compound & space group & theory & volume per atom [A^3/atom] \\
\hline
chromium titanium aluminum carbide & P6$_3$/mmc & r²SCAN & 11.1 \\